DFT results

CaSeO3 (P2_1, no. 4) was studied in DFT (r2SCAN), where its net spin moment equals 0.00 μB per atom.
Within DFT (r2SCAN), MgPuO4 (Cmmm, no. 65) is found to have a net spin moment of 0.00 μB per atom.